First-principles data

hexagonal TiReGe (space group P-62m, No. 189), uniaxial strain ∥ [11-20]: -1% by r2SCAN meta-GGA => lattice constant a 6.904 Å, lattice constant c 3.283 Å, density 11.35 g/cm³, mean distance to the nearest neighbour 2.545 Å, shortest distance from Re to its first shell of neighbours 2.452 Å, longest distance from Re to its first shell of neighbours 2.569 Å
tetragonal InScAl2O6 (space group I-42m, No. 121) by DFT (PBE) => mean electron effective mass 0.54 m_e